DFT results

Calculations on *CHCHCHCHCC + *O → *CHCCHCHCC + *OH on Mo(110) with rev-vdW-DF2 (remark: not checked against measurements) yield a ΔE of reaction with adsorbates at infinite separation of 0.23 eV. With r²SCAN+rVV10//rev-vdW-DF2, we obtain for the formation of solid iridium from IrF6(g) and 3/4 Si2H6(g) with release of 3/2 SiF4(g) and 9/4 H2(g) (remark: this method missed its lab check, putting depositions too far uphill) a ZPE-uncorrected reaction energy (electronic energies only) of -14.30 eV, a free energy of reaction, ΔGr, at 200 °C and a partial pressure of 1 bar for each gas of -15.34 eV, a free energy of reaction, ΔGr, at 300 °C and a partial pressure of 1 bar for each gas of -15.54 eV and a free energy of reaction, ΔGr, at 400 °C and a partial pressure of 1 bar for each gas of -15.74 eV.